First-principles data

NiB(010) slab (space group Cmcm) by RPBE -> adsorption energy of H by RPBE 0.05 eV
Mg4Rh3PtGa(001) slab (space group Amm2) by RPBE -> adsorption energy of H by RPBE -0.21 eV, adsorption energy of CO by RPBE -0.36 eV, adsorption energy of H less that of CO by RPBE 0.15 eV
MnFeCo4Ge2(112) slab (space group P4/mmm) by RPBE -> adsorption energy of H by RPBE -0.60 eV, adsorption energy of N by RPBE -0.38 eV, adsorption energy of H less that of N by RPBE -0.22 eV
NpCu2Ge2(101) slab (space group I4/mmm) by RPBE -> adsorption energy of H by RPBE -0.60 eV, adsorption energy of CH3 by RPBE 0.52 eV, adsorption energy of H less that of CH3 by RPBE -1.12 eV
MgPd2In2Sn(0001) slab (space group R3m) by RPBE -> adsorption energy of H by RPBE 0.14 eV, adsorption energy of CO by RPBE -0.37 eV, adsorption energy of H less that of CO by RPBE 0.51 eV
Ni2BiSb(10-10) slab (space group P-6m2) by RPBE -> adsorption energy of H by RPBE -0.26 eV, adsorption energy of CH3 by RPBE 1.02 eV, adsorption energy of H less that of CH3 by RPBE -1.27 eV
YRh4In4(0001) slab (space group R-3m) by RPBE -> adsorption energy of H by RPBE -0.17 eV, adsorption energy of CH3 by RPBE 0.90 eV, adsorption energy of H less that of CH3 by RPBE -1.08 eV
Mg2Pt3Ge (space group R-3m), (0001) surface by RPBE -> adsorption energy of H by RPBE -0.04 eV, adsorption energy of CH3 by RPBE 0.93 eV, adsorption energy of H less that of CH3 by RPBE -0.98 eV
Ni5Zn3Ge2(11-20) slab (space group R-3m) by RPBE -> adsorption energy of H by RPBE -0.22 eV, adsorption energy of CH3 by RPBE 1.23 eV, adsorption energy of H less that of CH3 by RPBE -1.45 eV
Hf2RhAu(001) slab (space group P4/nmm) by RPBE -> adsorption energy of H by RPBE 0.14 eV, adsorption energy of CO by RPBE -0.50 eV, adsorption energy of H less that of CO by RPBE 0.65 eV